{"formula": "ScNiBaTe₃", "sg": "C2/m, monoclinic", "xc": "r²SCAN+rVV10", "volume [Å³ per atom]": 28.5}